1. monoclinic AcO<sub>4</sub>Ta in P2<sub>1</sub>/c: Boltzmann equation in r²SCAN relative coherence contribution to the lattice thermal conductivity at 600 K (BTE, r2SCAN) 43.00 %, κ<sub>L</sub>,max/κ<sub>L</sub>,min at 600 K (r2SCAN, BTE) 1.56, κ<sub>lat</sub> along the lowest-conductivity axis (T = 600 K, BTE, r²SCAN) 1.23 W m⁻¹ K⁻¹, mean relative phonon linewidth at 600 K (BTE, r2SCAN) 6.80 %, mean phonon thermal conductivity at 600 K calculated with the r2SCAN functional 1.64 W m⁻¹ K⁻¹